Simulation summary

monoclinic P2O3 in P2_1, monoclinic / r2SCAN+rVV10 / nearest neighbours (P–O): 1.62 Å
tetragonal W2Rh3Zn in P4/mmm, tetragonal, (100) surface, terminated by 3 Rh, with W2Zn beneath / r²SCAN / work function: 4.08 eV